Computed values

Calculations on La₂NiO₆Ti in R-3 with PBEsol (remark: not the ground state; doubtful) yield an electron effective mass m* of 1.01 mₑ. Calculations on Mg5ZnSTe5 in P3m1 with PBEsol yield an electron effective mass m* of 0.17 mₑ.